DFT results

At the CCSD(T)//ωB97X-D3(BJ) level, dissociative electron ionisation of an isolated SiBr2I molecule giving neutral SiBrI, Br⁺ and 2 outgoing electrons (remark: not checked against measurements) shows a thermochemical threshold energy at 0 K of 13.83 eV. According to PBE0-D3(BJ)//ωB97X-D3(BJ), the gas-phase dissociative ionization e⁻ + SiMe2(NMe2)2 → SiMe(NMe2)2 + CH3⁺ + 2 e⁻ (remark: not checked against measurements) has a thermochemical threshold energy at 0 K of 13.76 eV. At the B2GP-PLYP-D3(BJ)//ωB97X-D3(BJ) level, dissociative electron ionisation of an isolated WO2I molecule giving neutral WO2, I⁺ and 2 outgoing electrons (remark: not checked against measurements; includes a large, rough spin-orbit shift) shows a thermochemical threshold energy at 0 K of 13.89 eV. According to r²SCAN-D4//ωB97X-D3(BJ), the reaction ZrF3(OH)(g) + e⁻ → ZrF3⁺(g) + OH⁻(g) + e⁻ (remark: not checked against measurements) has a thermochemical threshold energy at 0 K of 11.66 eV. At the PBE0-D3(BJ)//ωB97X-D3(BJ) level, the gas-phase dissociative electron attachment e⁻ + Ru(EtCp)Me → RuMe + EtCp⁻ (remark: not checked against measurements) shows a thermochemical threshold energy at 0 K of 2.14 eV. At the ωB97M-V//ωB97X-D3(BJ) level, the gas-phase dissociative ionization e⁻ + BCl(OiPr) → BCl⁺ + OiPr + 2 e⁻ (remark: not checked against measurements) shows a thermochemical threshold energy at 0 K of 14.04 eV. According to PBE0-D3(BJ)//ωB97X-D3(BJ), the gas-phase dissociative electron attachment e⁻ + toluene → Ph⁻ + CH3 (remark: not checked against measurements) has a thermochemical threshold energy at 0 K of 3.38 eV. According to B2GP-PLYP-D3(BJ)//ωB97X-D3(BJ), the gas-phase dissociative ionization e⁻ + P(tBu)Cl2 → PCl2⁺ + tBu + 2 e⁻ (remark: not checked against measurements) has a thermochemical threshold energy at 0 K of 11.33 eV. At the B2GP-PLYP-D3(BJ)//ωB97X-D3(BJ) level, the reaction TiOI2(g) + e⁻ → TiOI(g) + I⁻(g) (remark: not checked against measurements) shows a thermochemical threshold energy at 0 K of 0.39 eV. At the CCSD(T)//ωB97X-D3(BJ) level, the gas-phase dissociative electron attachment e⁻ + WOBr3 → WBr3 + O⁻ (remark: not checked against measurements; some of this molecule's thresholds have a large triples correction) shows a thermochemical threshold energy at 0 K of 5.71 eV. According to ωB97M-V//ωB97X-D3(BJ), the gas-phase ion-pair formation e⁻ + ScCl2(OMe) → ScCl(OMe)⁺ + Cl⁻ + e⁻ (remark: not checked against measurements) has a thermochemical threshold energy at 0 K of 8.00 eV. At the B2GP-PLYP-D3(BJ)//ωB97X-D3(BJ) level, the ionizing collision of an electron with a free NiS molecule yielding Ni + S⁺ + 2e (remark: not checked against measurements) shows a thermochemical threshold energy at 0 K of 13.38 eV. According to PBE0-D3(BJ)//ωB97X-D3(BJ), the gas-phase dissociative ionization e⁻ + Sb(OEt)3 → Sb(OEt)2 + OEt⁺ (rearranged) + 2 e⁻ (remark: not checked against measurements) has a thermochemical threshold energy at 0 K of 9.44 eV. According to ωB97M-V//ωB97X-D3(BJ), the gas-phase dissociative ionization e⁻ + ZrCp2Me → ZrCp2 + CH3⁺ + 2 e⁻ (remark: not checked against measurements) has a thermochemical threshold energy at 0 K of 12.69 eV. According to r²SCAN-D4//ωB97X-D3(BJ), the reaction SnFBr3(g) + e⁻ → SnBr3⁻(g) + F(g) (remark: not checked against measurements) has a thermochemical threshold energy at 0 K of 0.56 eV. According to ωB97M-V//ωB97X-D3(BJ), the gas-phase dissociative ionization e⁻ + HfClBr → HfCl⁺ + Br + 2 e⁻ (remark: not checked against measurements; spin-contaminated) has a thermochemical threshold energy at 0 K of 11.47 eV. According to PBE0-D3(BJ)//ωB97X-D3(BJ), dissociative ionization of gas-phase GaOI by electron impact to give GaI⁺ + O + 2e⁻ (remark: not checked against measurements) has a thermochemical threshold energy at 0 K of 12.11 eV. According to r²SCAN-D4//ωB97X-D3(BJ), the gas-phase dissociative electron attachment e⁻ + Al(allyl)3 → Al(allyl)2⁻ + allyl (remark: not checked against measurements) has a thermochemical threshold energy at 0 K of 1.17 eV. According to B2GP-PLYP-D3(BJ)//ωB97X-D3(BJ), the gas-phase dissociative ionization e⁻ + NbBr2 → NbBr + Br⁺ + 2 e⁻ (remark: not checked against measurements) has a thermochemical threshold energy at 0 K of 16.13 eV. According to r²SCAN-D4//ωB97X-D3(BJ), the gas-phase dissociative ionization e⁻ + InCl2(dmp) → InCl2⁺ + dmp + 2 e⁻ (dmp: 3-dimethylaminopropyl) (remark: not checked against measurements) has a thermochemical threshold energy at 0 K of 11.48 eV. According to PBE0-D3(BJ)//ωB97X-D3(BJ), the capture of a free electron by vapor-phase Nb(OH)3 with dissociation to Nb(OH)2⁻ + OH (remark: not checked against measurements; a ground state's spin is unsure) has a thermochemical threshold energy at 0 K of 3.96 eV. According to PBE0-D3(BJ)//ωB97X-D3(BJ), the reaction HOCO(g) + e⁻ → CO2(g) + H⁻(g) (parent molecule: hydroxyformyl radical) (remark: not checked against measurements) has a thermochemical threshold energy at 0 K of -0.60 eV. At the B2GP-PLYP-D3(BJ)//ωB97X-D3(BJ) level, the gas-phase ion-pair formation e⁻ + Mo(CO)(CNMe) → Mo(CO)⁺ + CNMe⁻ (as loosely held pieces) + e⁻ (CNMe: methyl isocyanide) (remark: not checked against measurements; a ground state's spin is unsure) shows a thermochemical threshold energy at 0 K of 8.52 eV. At the r²SCAN-D4//ωB97X-D3(BJ) level, the gas-phase ion-pair formation e⁻ + AlMe(dmae) → Al(dmae)⁺ + CH3⁻ + e⁻ (dmae: 2-dimethylaminoethoxo) (remark: not checked against measurements) shows a thermochemical threshold energy at 0 K of 8.58 eV. At the r²SCAN-D4//ωB97X-D3(BJ) level, the gas-phase dissociative ionization e⁻ + SiH2(NHMe2) → SiH2 + HNMe2⁺ + 2 e⁻ (remark: not checked against measurements) shows a thermochemical threshold energy at 0 K of 9.47 eV. According to ωB97M-V//ωB97X-D3(BJ), the reaction MoF(OH)(g) + e⁻ → MoF⁺(g) + OH⁻(g) + e⁻ (remark: not checked against measurements) has a thermochemical threshold energy at 0 K of 10.33 eV. According to ωB97M-V//ωB97X-D3(BJ), the gas-phase dissociative electron attachment e⁻ + TaMe3 → TaMe2 + CH3⁻ (remark: not checked against measurements; a ground state's spin is unsure; spin-contaminated) has a thermochemical threshold energy at 0 K of 3.06 eV. At the PBE0-D3(BJ)//ωB97X-D3(BJ) level, the gas-phase dissociative electron attachment e⁻ + AuMe(CO) → Au(CO)⁻ + CH3 (remark: not checked against measurements) shows a thermochemical threshold energy at 0 K of 1.88 eV. At the B2GP-PLYP-D3(BJ)//ωB97X-D3(BJ) level, the gas-phase dissociative ionization e⁻ + HfEtCl → HfEt + Cl⁺ + 2 e⁻ (remark: not checked against measurements; the spin-orbit correction may lower a closed shell slightly too much) shows a thermochemical threshold energy at 0 K of 18.19 eV. At the PBE0-D3(BJ)//ωB97X-D3(BJ) level, the reaction AlBrI(g) + e⁻ → AlBr⁻(g) + I(g) (remark: not checked against measurements) shows a thermochemical threshold energy at 0 K of 1.38 eV. According to CCSD(T)//ωB97X-D3(BJ), the gas-phase dissociative ionization e⁻ + TeHEt → TeH⁺ + C2H5 + 2 e⁻ (remark: not checked against measurements) has a thermochemical threshold energy at 0 K of 11.12 eV. At the CCSD(T)//ωB97X-D3(BJ) level, the gas-phase dissociative ionization e⁻ + Si(O)MeCl → SiOCl + CH3⁺ + 2 e⁻ (remark: not checked against measurements) shows a thermochemical threshold energy at 0 K of 13.46 eV.